formula, space group, case, method, remark, E_surf [J/m²]
CdPb4S5, Immm, "(001) surface, 10.3 Å thick layer", vdW-DF3-opt1, doubtful: it includes the strain energy of another functional's geometry, 0.79
Ga2In3As3Sb2, Imm2, "(010) surface, 8.7 Å thick layer", DFT-LDA, doubtful: it includes the strain energy of another functional's geometry, 0.59
Ru5Sc6Ge, Immm, "(001) surface, 13.5 Å thick layer", r²SCAN, -, 2.21
BiScO4, P2/c, "(001) surface, 10.6 Å thick layer", HISS, doubtful: it includes the strain energy of another functional's geometry, 1.42
In2Ca2Sr2N, I41/amd, "(110) surface, 3.6 Å thick layer", r²SCAN, -, 0.63
NiCa2, Cmcm, "(001) surface, 4.0 Å thick layer", HSE, doubtful: it includes the strain energy of another functional's geometry, 0.64
SnCsFBr2, P21/m, "(010) surface, 13.1 Å thick layer", r2SCAN+D3(BJ)+SOC, doubtful: it includes the strain energy of another functional's geometry, 0.23
NiCaSi3, I4mm, "(100) surface, 4.0 Å thick layer", DFT-LDA, doubtful: it includes the strain energy of another functional's geometry, 1.45
Cr2Rh3, I4/mmm, "(001) surface, 9.1 Å film", r²SCAN, -, 2.08
beta-Co2P2O7, -, "(110) surface, 5.0 Å thick layer", CHGNet 0.3.0 (machine-learned potential), doubtful: the cell's symmetry or starting geometry may have kept it from a lower structure, 0.25
Rh2Mg2Sr, P4/mbm, "(100) surface, 11.6 Å thick layer", DFT-LDA, doubtful: it includes the strain energy of another functional's geometry, 1.50
Al2Mn, Fddd, "(010) surface, 7.9 Å thick layer", DFT-LDA, doubtful: it includes the strain energy of another functional's geometry, 2.53